Crystal; Case; Functional; Remark; Log10 of the defect's diffusivity in cm²/s (charge +2, at 100 °C); Log10 of the defect's diffusivity in cm²/s (charge +2, at 200 °C)
O vacancy in low-density a-InGaZnO4 (density 5.24 g/cm³); 168-atom supercell, sample 6; HSE06 (relaxed in HSE06) + transition-state theory with r2SCAN prefactors; "a learned potential made the glass; not checked against measurements; corrected for the glass's own relaxation"; -25.3; -19.9